Calculated properties

GaAs, Hf(Ga) center, ground-state configuration in each charge state by r2SCAN -> relaxation volume in charge state +1 with the Fermi level at the valence band maximum 13.6 Å³, ΔV_rel (q = +1, E_F = E_C) 31.3 Å³, sensitivity of the defect formation energy to biaxial tensile strain in the (001) plane, charge state +1, electron chemical potential at the VBM -70 meV/%, linear coefficient of E_f(ε) for uniaxial stress in the [110] direction, ε > 0 in tension, charge state +1, ε_F at the VBM -35 meV/%
α-Al₂O₃, Re(Al) center, ground-state configuration in each charge state by r2SCAN (remark: not checked against measurements) -> relaxation volume in charge state +1 with the Fermi level at the valence band maximum 8.2 Å³, ΔV_rel (q = +1, E_F = E_C) 16.2 Å³
MgO, Sc(Mg)-Ti(Mg) pair, ground-state configuration in each charge state by r2SCAN (remark: the pair may not be bound; not checked against measurements) -> relaxation volume in charge state +2 with the Fermi level at the valence band maximum 8.2 Å³, ΔV_rel (q = +2, E_F = E_C) 27.8 Å³
wurtzite BeO (P63mc), Li on Be's site next to a vacancy of Be, in its lowest form at each charge by DD-r²SCAN (remark: the pair may not be bound; not checked against measurements) -> relaxation volume in charge state -2 with the Fermi level at the valence band maximum 9.0 Å³, ΔV_rel (q = -2, E_F = E_C) -7.3 Å³, sensitivity of the defect formation energy to biaxial tensile strain in the (001) plane, charge state -2, electron chemical potential at the VBM -418 meV/%, linear coefficient of E_f(ε) for uniaxial stress in the [100] direction, ε > 0 in tension, charge state -2, ε_F at the VBM -157 meV/%
diamond cubic Si (Fd-3m), Au on Si's site next to Bi on Si's site, in its lowest form at each charge by DD-r²SCAN (remark: the spin is unsure) -> relaxation volume in charge state 0 18.2 Å³, lowest (most negative or least positive) strain derivative of the formation energy among defect orientations, (001) biaxial tension, q = 0 -246 meV/%, upper bound over defect orientations of the formation energy change per unit tensile biaxial strain in the (001) plane, defect charge 0 -91 meV/%, lowest slope of formation energy vs. tensile strain among defect orientations, uniaxial stress along [110], charge 0 -147 meV/%, highest slope of formation energy vs. tensile strain among defect orientations, uniaxial stress along [110], charge 0 3 meV/%
WC (P-6m2, No. 187), interstitial B diffusion, boron kicking out lattice C, highest saddle for diffusion in 3D, B next to 2 C and 2 W by r2SCAN (remark: rough, from a coarse k-mesh) -> relaxation volume 9.8 Å³
cubic Sc₂O₃, Al(Sc)-V(Sc) pair, ground-state configuration in each charge state by r2SCAN (remark: not checked against measurements) -> relaxation volume in charge state 0 -5.0 Å³
HfO₂ (Pca2₁, No. 29), Mg(Hf)-Zr(Hf) pair, ground-state configuration in each charge state by DD-r²SCAN (remark: not checked against measurements) -> relaxation volume in charge state 0 3.0 Å³, rate of change of formation energy with (001) in-plane biaxial tensile strain at charge 0 19 meV/%, dE_f/dε (uniaxial stress ∥ [100], tensile ε > 0, q = 0) 56 meV/%
Al₂Pt (Fm-3m, No. 225), Oᵢ center, displacing one Pt atom from its lattice site by r2SCAN (remark: another form has nearly the same energy) -> defect relaxation volume (192-site supercell) 5.3 Å³, nearest defect atom–Al distance 1.86 Å, Q_Bader(O), defect atom -1.81 e
beta-Si3N4 (P63/m), Hf on Si's site next to Hf on Si's site, in its lowest form at each charge by DD-r²SCAN (remark: not checked against measurements) -> relaxation volume in charge state 0 23.4 Å³, rate of change of formation energy with (001) in-plane biaxial tensile strain at charge 0 -458 meV/%, lowest slope of formation energy vs. tensile strain among defect orientations, uniaxial stress along [100], charge 0 -180 meV/%, highest slope of formation energy vs. tensile strain among defect orientations, uniaxial stress along [100], charge 0 -72 meV/%
4H-SiC (P63mc), P on Si's site next to Sc on Si's site, in its lowest form at each charge by r2SCAN (remark: not checked against measurements) -> relaxation volume in charge state +1 with the Fermi level at the valence band maximum 6.6 Å³, ΔV_rel (q = +1, E_F = E_C) 7.0 Å³, sensitivity of the defect formation energy to biaxial tensile strain in the (001) plane, charge state +1, electron chemical potential at the VBM -260 meV/%, strain derivative of the defect formation energy for uniaxial stress along [100] (tensile strain positive), charge state +1, E_F at the VBM, minimum over defect orientations -125 meV/%, upper limit over orientations of the formation energy vs. tensile strain slope, uniaxial stress along [100], charge +1, Fermi energy at the valence band edge -84 meV/%
monoclinic ZrO₂, C(O)-Ga(Zr) pair, ground-state configuration in each charge state by r2SCAN (remark: not checked against measurements) -> relaxation volume in charge state +1 with the Fermi level at the valence band maximum 0.0 Å³, ΔV_rel (q = +1, E_F = E_C) 0.1 Å³, sensitivity of the defect formation energy to biaxial tensile strain in the (001) plane, charge state +1, electron chemical potential at the VBM -143 meV/%, linear coefficient of E_f(ε) for uniaxial stress in the [100] direction, ε > 0 in tension, charge state +1, ε_F at the VBM -86 meV/%
ZrHfO₄ (Pc, No. 7), La(Zr)-W(Hf) pair, ordered alloy, ground-state structure in each charge state by DD-r²SCAN (remark: not checked against measurements) -> relaxation volume in charge state 0 9.3 Å³
WN (Pm-3m, No. 221), boron trapped by the nitrogen vacancy, boron with 6 W in its first coordination shell by r2SCAN (remark: rough, from a coarse k-mesh) -> relaxation volume 5.1 Å³
ZnO, Ag(Zn)-Hᵢ pair, ground-state configuration in each charge state by HSE06 (remark: not checked against measurements) -> relaxation volume in charge state 0 12.9 Å³, rate of change of formation energy with (001) in-plane biaxial tensile strain at charge 0 -121 meV/%, lowest slope of formation energy vs. tensile strain among defect orientations, uniaxial stress along [100], charge 0 -35 meV/%, highest slope of formation energy vs. tensile strain among defect orientations, uniaxial stress along [100], charge 0 -33 meV/%
HfSiO4 (I41/amd), interstitial Zn, in the lowest form on its migration path by PBEsol (remark: not checked against measurements) -> relaxation volume in charge state 0 12.2 Å³